First-principles data

Formula  Symmetry  Case  Theory  Remark  Hf-177 isotropic HFCC [MHz]  ¹⁷⁷Hf anisotropic hyperfine parameter b (A∥ = a + 2b) [MHz]
monoclinic HfO2  No. 14  Sr-for-Hf substitution, charge -1, spin 1/2, about C1 symmetry, nucleus: Hf with 7 O at 2.03 to 2.28 Å, 3.89 Å from the atom with the most spin  HSE  this charge is never the stable one; the isotropic part lacks core polarization  7.24  3.28